First-principles data

* unsupported 8-cation-layer ZrO2 (112) slab cleaved from the tetragonal P42/nmc phase, top and bottom surfaces each with 4 H2O added per 37 Å², Miller indices of the 3.6 × 3.6 × 5.2 Å cell: r2SCAN+rVV10 (remark: the same calculation in HSE06 missed its lab check; it may have no barrier to the lower form; sensitive to the arrangement of H; only metastable; the k-mesh can miss a band edge) depth of the bulk valence band maximum below the average of the two surface vacuum levels 6.37 eV
* unsupported 6-cation-layer HfO2 (001) slab cleaved from the tetragonal P42/nmc phase, top and bottom surfaces each with 2 NH3 added per 25 Å², Miller indices of the 3.6 × 3.6 × 5.2 Å cell: HSE06 on r2SCAN+rVV10 geometries (remark: not checked against measurements; it may have no barrier to the lower form; sensitive to the arrangement of H; only metastable; the k-mesh can miss a band edge) ionization energy averaged over both surfaces 4.99 eV
* Pca2_1 Hf0.5Zr0.5O2 (101) slab in vacuum (8 cation layers), polar axis c, Hf and Zr in alternate planes, in-plane lattice relaxed, with areas as cut, with 1 × (OH⁻ added on the positive face and H⁺ added on the negative face) per 37 Å² cell: HSE06 on r2SCAN+rVV10 geometries (remark: not checked against measurements; sensitive to the arrangement of H; the k-mesh can miss a band edge) ionisation energy of the positively polarised face 6.97 eV, ionization energy of the negative polar surface 6.96 eV, electron affinity E_vac − EC on the side with positive bound polarization charge 1.46 eV, electron affinity of the negative polar surface 1.44 eV, calculated VBM–CBM gap (counting any surface states) 5.51 eV
* a free-standing (101) film of 5 cation layers cut from anatase (I41/amd) TiO2, bare: one-shot HSE06 on r2SCAN+rVV10 orbitals and geometries (remark: not checked against measurements; the k-mesh can miss a band edge) ionization energy averaged over both surfaces 8.40 eV